First-principles data

According to r²SCAN+U+rVV10, InCrCl4 (space group C2/c) has a hole effective density of states (Nv) at 300 K of 8.9e+19 per cm³, a valence-band separation Ev1 − Ev2 within the VBM spin channel of 0.57 eV and a depth of the opposite-spin valence-band top below the VBM of 0.10 eV.

At the r2SCAN level, spinel Y2MgS4 shows a splitting of the top two valence bands of 0.00 eV.